DFT results

We ran LAK on r²SCAN geometries on an O atom (bonded to 1 In, 1 Ga and 1 Zn; 1.46 Å from the defect) at interstitial H (charge +1; as a hydroxyl; nearest metals Zn at 2.4 Å, Zn at 2.5 Å, Zn at 2.6 Å, Ga at 2.6 Å and In at 2.6 Å) in melt-quenched amorphous InGaZnO4 (quench rate 270 K/ps) (remark: such values missed their lab check; a learned potential made the glass) and found that its quadrupole coupling C_Q of ¹⁷O is 3.60 MHz.
We ran DD-r²SCAN + one-dimensional multiphonon theory with HSE06 coupling on Re on Si's site in alpha-quartz SiO2 (P3221) (net spin 4 μB at charge -1 and 3 μB at charge -2, in a metastable form at charge -2) (remark: the spin is unsure; one vibration describes it poorly; the repulsion is overstated; depends on where the coupling is taken; such values missed their lab check badly, and real capture can be far faster) and found that its direct multiphonon capture cross-section at 300 K (electron capture at charge -1) is 2.4e-18 cm².
When one impact of a neutral 15 eV Ar atom on bare monoclinic HfO2(-111) (incident along the normal, on a line that passes 0.80 Å from O 1.2 Å below the top and 1.59 Å from Hf 1.2 Å below the top, slab at 0 K) is calculated with r²SCAN molecular dynamics (remark: the total energy wasn't well conserved; one trajectory, not a mean), the kinetic energy of the atoms that stay (at the run's end, after 255 fs) is 4.82 eV, the gain in potential energy (at the run's end, after 255 fs) is 5.42 eV and the energy carried off by the damping that stands for the surrounding solid (at the run's end, after 255 fs) is 2.26 eV.
When the bond-breaking step RuO4* → RuO3* + oxygen adatom on ruthenium (0001) with a preadsorbed CO density of 7.9 nm⁻² (cell cross-section 1.02 nm^2) is calculated with rev-vdW-DF2 (remark: this method missed its lab check on clean surfaces' barriers; the top lies below the separated reactants or products), the reverse activation barrier from the separately adsorbed products is 1.05 eV and the energy of the transition state relative to the gas-phase reactant is -3.63 eV.